Computed values

LAK gives NbRu₂Ta in I4/mmm a ΔH_f of -0.33 eV atom⁻¹.